Computed values

Formula, Space group, System, Theory, Remark, Result
the reaction Ni(CH2CHCH2)(CH2CHCH)* → Ni(CH2CHCH2)* + CH2CHCH* on Ni-terminated δ-Ni2Si(100) (axes b < a < c), -, -, harmonic transition-state theory on RPBE//rev-vdW-DF2, the saddle has no imaginary mode on a rigid slab, "log10 of the rate constant of the forward reaction in s⁻¹ at 200 °C 8.0; log10 of the rate constant of the forward reaction in s⁻¹ at 300 °C 8.8; log10 of the rate constant of the forward reaction in s⁻¹ at 400 °C 9.4; 300 °C reverse rate constant per site at unit coverages, log10(k/s⁻¹) 8.3"
α-quartz SiO2, P3221, "P-on-Si substitution complexed with a B-on-Si substitution, charge +1, C1 symmetry, local vibrational mode: the highest of 2, in a phonon gap", PBEsol at r²SCAN's lattice, "its lab check passed, but had no case like this", harmonic wavenumber ν̃ 1013 cm-1
polar orthorhombic (Pca21) HfO2 with Y on 6.25% of the cation sites and Nb on 6.25% of the cation sites, -, "stress-free, one quasi-random Hf28Y2Nb2O64 cell, uniform polarization reversal with the polar and spacer layers swapping roles", r²SCAN+rVV10, another path to the same state is lower, V_TS per cation 35.47 Å³; calculated bandgap energy (at the transition state) 3.97 eV
a-InGaZnO (In:Ga:Zn = 1:1:2), -, "O atom (bonded to 2 In and 2 Zn at 2.01 to 2.12 Å), non-defective cell, melt-quench realization 6", LAK on r²SCAN geometries, such values missed their lab check; a learned potential made the glass, C_Q (e²qQ/h) of ¹⁷O 1.94 MHz
β-ZrF4(100) with one ZrF4 adunit, -, "reaction Zr* + 4 F* → ZrF4(g) at the added Zr atom (originally bonded to 6 F), A = 1.54 nm² per surface cell", ωB97M-V//r²SCAN+rVV10, not checked against measurements, energy change on desorption of the etch product 2.04 eV
TiSi2, Fddd, "Ga on Ti's site at the stacking fault on (001), 1/4[110] translation, with b the shortest axis and c the longest", RPBE on r²SCAN geometries, not checked against measurements, segregation energy at the site closest to the fault plane (negative = bound) -0.268 eV
amorphous Si3N4 surface with 4.3 NH2 nm⁻² and 4.3 NH nm⁻², -, "reaction Hthd → thd* + H* (by O-H scission, opening one of the surface's Si-N bonds; Hthd = 2,2,6,6-tetramethyl-3,5-heptanedione (enol)), 2.33 nm² supercell, gas pressure 10 Pa", transition-state theory on r²SCAN+rVV10, "this method missed its lab check on sticking probabilities; its edge-sharing tetrahedra may be unusually reactive; one patch of a glass that a learned potential made; the product can fall back, so it assumes a further step that takes 1 s; the slab has a lower form; with estimated vibrations", "log₁₀ of the net reaction rate per surface site (s⁻¹) at 150 °C, side reactions ignored -8.8; log₁₀ of the net reaction rate per surface site (s⁻¹) at 250 °C, side reactions ignored -10.0; log₁₀ of the net reaction rate per surface site (s⁻¹) at 350 °C, side reactions ignored -10.9; log₁₀ of the net reaction rate per surface site (s⁻¹) at 450 °C, side reactions ignored -11.5"
a-InGaZnO (In:Ga:Zn = 5:1:3), -, "In atom (bonded to 5 O; 3.61 Å from the defect) at interstitial H (charge -1; as H on metal; nearest metals Zn at 1.7 Å, In at 1.9 Å, In at 2.9 Å, Zn at 3.1 Å and In at 3.5 Å)", r²SCAN, "such values missed their lab check, which had only other elements; a learned potential made the glass; usually not the lowest form at this charge; includes a lasting rearrangement of the glass; the sign means little, as η is near 1", ¹¹⁵In NMR quadrupolar coupling parameter C_Q 70 MHz; electric field gradient asymmetry parameter 0.98
CH3I adsorbed on Co(0001), -, -, detailed balance with unit sticking on RPBE//rev-vdW-DF2, the same calculation in rev-vdW-DF2 missed its lab check on binding energies, log10 k_des(200 °C) in s⁻¹ 13.8; log10 k_des(300 °C) in s⁻¹ 13.9; log10 k_des(400 °C) in s⁻¹ 14.0
a-InGaZnO (In:Ga:Zn = 1:3:2), -, "O atom (bonded to 2 Ga and 1 Zn; 2.74 Å from the defect) at interstitial H (charge -1; as H on metal; nearest metals In at 1.8 Å, Zn at 2.0 Å, In at 2.8 Å, Ga at 2.9 Å and Zn at 3.2 Å)", LAK on r²SCAN geometries, such values missed their lab check; a learned potential made the glass; usually not the lowest form at this charge, C_Q (e²qQ/h) of ¹⁷O -4.79 MHz
monoclinic HfO2, P21/c, "Cr-on-Hf substitution, charge +1, spin 1/2, about C1 symmetry, nucleus: Cr with 6 O at 1.64 to 2.22 Å, part of the defect and with the most spin", DD-PBE0 on HSE06 geometries, "transition-metal guests' couplings missed their lab check; the orbital term is left out, and may be large", ⁵³Cr isotropic hyperfine parameter a 27.5 MHz; chromium-53 anisotropic hyperfine coupling T (A∥ = a_iso + 2T) 27.1 MHz
amorphous In-Zn mixed oxide with a molar In-to-Zn ratio of 1:5, -, "O atom (bonded to 4 Zn at 1.94 to 2.01 Å), non-defective cell, melt-quench realization 1", r²SCAN, such values missed their lab check; a learned potential made the glass, C_Q (e²qQ/h) of ¹⁷O -1.75 MHz; electric field gradient asymmetry parameter 0.37
an adlayer of atomic Ru on Ru(10-15), -, 1.35 nm² cell, rev-vdW-DF2, -, "work function at a coverage of 17.7 per nm² 4.84 eV; adsorbate Bader charge, averaged over the adlayer, at 17.7 adsorbates/nm² -0.04 e"
Ta2N, P-31m, "Cu diffusing by the vacancy mechanism, Ta-site species + V_Ta pair, chemical-potential range cut off by elemental precipitation or spontaneous vacancies, stability against other compounds not imposed", optB86b-vdW on r²SCAN geometries, the same calculation in r2SCAN missed its lab check; diffusion in real samples may be far faster, Q with thermal equilibrium vacancies (Ta-rich limit) 5.73 eV; Q with thermal equilibrium vacancies (N-rich limit) 4.18 eV
tetragonal ZrO2, -, Mn at an interstitial site, HSE06, a lower state may be missing; less sure for a partly filled d or f shell; a charge may not be stable; an unsure finite-size correction; the carriers may be the host's own; the host's gap may be too narrow; this method missed its lab check, (+6/+7) level relative to the valence band maximum 0.20 eV; (+6/+7) level's depth below the conduction band minimum 5.54 eV
"N–Si pair (neutral atoms, isolated)", -, "lowest electronic state found, head-on collision, vs. center-of-mass energy", scalar-relativistic r²SCAN, not checked against measurements, minimum internuclear distance at a collision energy of 1 eV 1.222 angstrom; minimum internuclear distance at a collision energy of 3 eV 1.182 angstrom; minimum internuclear distance at a collision energy of 10 eV 1.087 angstrom; minimum internuclear distance at a collision energy of 30 eV 0.939 angstrom; minimum internuclear distance at a collision energy of 100 eV 0.699 angstrom; minimum internuclear distance at a collision energy of 300 eV 0.4824 angstrom